Crystal; System; Functional; Remark; Result
V_O in low-density a-InGaZnO4 (4.75 g/cm³); S7 (168-atom structural model); HSE06 + transition-state theory with r2SCAN prefactors; "a learned potential made the glass; not checked against measurements"; "log10 of the defect diffusion coefficient in cm²/s at 100 °C, with the Fermi level at the CBM and trapping at charge 0 -31.6; log10 of the defect diffusion coefficient in cm²/s at 200 °C, with the Fermi level at the CBM and trapping at charge 0 -25.5; log10 of the defect diffusion coefficient in cm²/s at 300 °C, with the Fermi level at the CBM and trapping at charge 0 -21.5; log10 of the defect diffusion coefficient in cm²/s at 400 °C, with the Fermi level at the CBM and trapping at charge 0 -18.7"
amorphous SiO2 surface with an OH density of 4.1 nm⁻²; reaction O-H* + AlMe3 → O-AlMe2* + CH4 (AlMe3 = trimethylaluminium), lateral cell area: 1.45 nm²; HSE06-D3(BJ)//r2SCAN+rVV10; "not checked against measurements; one patch of a glass that a learned potential made; the slab has a lower form"; "reaction energy to the adsorbed products, relative to the separated reactants -2.68 eV; E(separated products) − E(separated reactants) -2.44 eV; by-product desorption energy 0.24 eV"